NiAg4 in I4/m; DFT (PBEsol); atomic volume: 15.4 Å³/atom